Computed values

We ran LDA on a substitutional selenium impurity at the sulfur site (Se_S) (next to 1 In, 2 Mg and 1 Sc) in InScMgS4 [Imma] (site fraction 1/16) (remark: doubtful: it includes the strain energy of another functional's geometry) and found that its substitution energy E_sub is 0.58 eV.